Crystal  System  Method  Remark  Result
the transition state of the gas-phase addition CrO2Cl2 + BCl3 → CrO(BCl2O)Cl3  singlet path, step 1 of 2  ωB97X-D3(BJ)  -  imaginary frequency magnitude 34 cm⁻¹; Hirshfeld group charge Q of the atoms originating from the first reactant 0.10 e
first transition state in the aqueous oxidation of the Ge-Si bond of Ge(GeH3)(SiH3)(OH)-SiH3 (a cluster model of SiGe) by peracetic acid  3 further explicit waters, etchant at 1 mol/L, multistep oxidation; at this point: Si-O forms  B3LYP-D4/C-PCM  the vibrations don't confirm a saddle  imaginary frequency magnitude 22 cm⁻¹
the transition state of the gas-phase ligand exchange WOF4 + BCl3 → WOClF3 + BCl2F  singlet path, step 2 of 2  ωB97X-D3(BJ)  -  imaginary frequency magnitude 110 cm⁻¹; Hirshfeld group charge Q of the atoms originating from the first reactant 0.07 e
gas-phase transition state leading from RhCl3 and GeH4 to the oxidative-addition product RhH(GeH3)Cl3  singlet-state reaction  ωB97X-D3(BJ)  -  imaginary frequency magnitude 115 cm⁻¹; Hirshfeld group charge Q of the atoms originating from the first reactant -0.15 e
TS for the homogeneous vapor-phase exchange of ligands that converts Ti(CH$_{3}$)Cl$_{3}$ and Zn(C$_{2}$H$_{5}$)$_{2}$ into Ti(C$_{2}$H$_{5}$)Cl$_{3}$ and Zn(C$_{2}$H$_{5}$)(CH$_{3}$)  singlet reaction channel  ωB97X-D3(BJ)  -  imaginary frequency magnitude 36 cm⁻¹; Ti–Zn bond length (additional bond between the reactants) 2.76 Å; order of the additional titanium-zinc bond between the two reacting species from Mayer analysis 0.16; Cl–Zn bond length (additional bond between the reactants) 2.56 Å; order of the additional chlorine-zinc bond between the two reacting species from Mayer analysis 0.25; Hirshfeld group charge Q of the atoms originating from the first reactant -0.17 e
TS3 for Sn–O bond cleavage in Sn(OH)$_{3}$-OSn(OH)$_{3}$ (SnO$_{2}$ cluster model) by aqueous HF$_{2}$⁻  3 further explicit waters, etchant at 1 mol/L, a path on which the metal first binds the new group; at this point: Sn-O breaks  B3LYP-D4/C-PCM  -  imaginary frequency magnitude 55 cm⁻¹
the transition state of the gas-phase oxygen transfer Ir(EtCp)(CO) + N2O → IrO(EtCp)(CO) + N2  singlet path, step 1 of 2  ωB97X-D3(BJ)  -  imaginary frequency magnitude 216 cm⁻¹; r(Ir-N) for the shorter additional inter-reactant bond 2.36 Å; Ir–N Mayer bond order (shorter extra bond linking the reactants) 0.30; Ir–N bond length for the longer additional bond between the two reactants 3.29 Å; bond order (Mayer) of the longer extra iridium–nitrogen bond joining the two reactants 0.17; Hirshfeld group charge Q of the atoms originating from the first reactant 0.07 e
transition state of the gas-phase protolysis Ir(EtCp)(CO)2 + HCl → IrCl(CO)2 + EtCpH  singlet path; EtCpH: 1-ethylcyclopentadiene  ωB97X-D3(BJ)  -  imaginary frequency magnitude 1035 cm⁻¹; Hirshfeld group charge Q of the atoms originating from the first reactant 0.42 e